First-principles data

Task: estimate the WC result for Rh replacing Pt (RhPt) in copper platinum fluoride (CuPtF$_{6}$) [R-3] (1 out of 4).
Answer: density of states within about 0.4 eV of the Fermi energy 0.458 states/eV per atom, spin polarisation in the vicinity of the Fermi level -66.46 %, total spin moment per cell 5 μB and maximum spin magnetic moment on a single atom 0.664 μB

Q: What does vdW-DF3-opt2 give for the (110) intermetallic SrCa$_{2}$Zn$_{3}$ surface [P4/mmm] (10.4 Å thick film)?
A: The workfunction is 3.2 eV.

Task: estimate the HISS result for W replacing Zr (WZr) in intermetallic YZr$_{2}$Pt$_{9}$ [P4/mmm] (1 out of 4).
Answer: density of states within about 0.4 eV of the Fermi energy 0.144 states/eV per atom

Q: What does HSE06 give for Zr replacing Lu (ZrLu) in trigonal lutetium trihydride (1 out of 6) (remark: doubtful: the cell isn't fully relaxed)?
A: The substitution energy E$_{sub}$ is 1.0 eV.

Q: What does PET-MAD-S 1.6 (machine-learned potential) give for a neutral Ge-on-Si antisite (GeSi) (3-fold site) in Si$_{6}$C$_{5}$Ge [C222] (72-atom cell, chemical potentials of the pure elements)?
A: The formation energy is 1.1 eV.

Task: estimate the vdW-DF2 result for the (100) surface of CaAgAsO4 [I-4] (13.9 Å film).
Answer: EA 4.3 eV

Q: What does LDA give for the (110) intermetallic Au$_{3}$Ag$_{2}$ surface [P4/m] (9.0 Å thick film) (remark: doubtful)?
A: The workfunction is 4.7 eV.

Q: What does r2SCAN give for the (101) intermetallic Ag$_{2}$Cu$_{3}$ surface [P4/mmm] (8.3 Å thick film)?
A: The nearest-neighbor distance averaged over all atoms is 2.530 Å, the slab thickness between the outermost nuclei is 7.574 Å and the shortest nearest-neighbor distance is 2.372 Å.

Task: estimate the HISS result for Si replacing Cu (SiCu) in infinite-layer SrCuO$_{2}$ [P4/mmm] (1 out of 8).
Answer: density of states within about 0.4 eV of the Fermi energy 0.143 states/eV per atom

Q: What does r2SCAN give for the (101) facet of titanium vanadium germanide (Ti$_{4}$VGe$_{3}$) [I4/mcm] (11.1 Å thick film)?
A: The workfunction is 3.8 eV.

Q: What does PET-MAD-S 1.6 (machine-learned potential) give for intermetallic Sr$_{2}$Ag$_{2}$Ga [C2/c]?
A: The ΔE$_{f}$ is -0.4 eV per atom.

Task: estimate the PBEsol result for intermetallic Ni$_{2}$Co$_{8}$Pt [C2/m].
Answer: net magnetization 1.4 μB per atom

Q: What does HSE06 give for a neutral vacancy on the Ge sublattice (VGe) in In$_{2}$SnGeTe$_{4}$ [P2/m] (32 atoms per supercell)?
A: The density of states within about 0.4 eV of the Fermi energy is 0.331 states/eV per atom.

Q: What does r2SCAN give for intermetallic VWMoRu [F-43m]?
A: The density of states within about 0.4 eV of the Fermi energy is 0.936 states/eV per atom.

Q: What does PBEsol give for the (10-10) intermetallic BaRh$_{2}$In surface [R-3m] (4.0 Å thick film)?
A: The workfunction is 3.2 eV.

Task: estimate the optPBE-vdW result for the (100) Ag$_{2}$AlBO$_{4}$ surface [I-4] (9.6 Å thick film).
Answer: valence band maximum below the vacuum level 5.6 eV

Q: What does PBEsol give for the (11-20) RbNaTeBr$_{6}$ surface [P312] (14.7 Å thick film)?
A: The surface formation energy is 0.2 J m-2.

Task: estimate the LDA result for a neutral vacancy on the S sublattice (VS) (next to 1 Cd and 3 Zn) in Cd$_{2}$Zn$_{4}$S$_{3}$Te$_{3}$ [P3m1] (48-atom cell, chemical potentials of the pure elements) (remark: doubtful: it includes the strain energy of another functional's geometry).
Answer: formation energy 3.2 eV

Task: estimate the PBEsol result for the (010) AuSnSbTe$_{3}$ surface [P2$_{1}$/m] (6.4 Å thick film).
Answer: valence band maximum below the vacuum level 4.8 eV

Task: estimate the LDA result for Ag$_{3}$VS$_{3}$Se [R3m] (remark: doubtful).
Answer: electron effective mass m* 1.80 mₑ

Task: estimate the r2SCAN result for Ga$_{3}$As$_{2}$Sb [R3].
Answer: cell length a 7.107 Å and c 20.33 Å

Q: What does PBEsol give for Ta substituting for Zr in Na2ZrTeO6 [R-3] (1 in 4)?
A: The 589 nm reflectivity is 11.37 %, the index of refraction at 589 nm is 2.017, the imaginary part of the refractive index at 589 nm is 0.027, the index of refraction at 193 nm is 1.618 and the imaginary part of the refractive index at 193 nm is 1.014.

Q: What does MS0 give for the (110) intermetallic MgTiTa surface [P4/nmm] (9.2 Å thick film)?
A: The density of states within about 0.2 eV of the Fermi energy is 1.060 states/eV per atom.

Task: estimate the HSE06 result for a neutral H interstitial in BaIrGa2 [P63/mmc] (32-atom cell).
Answer: density of states within about 0.4 eV of the Fermi energy 0.516 states/eV per atom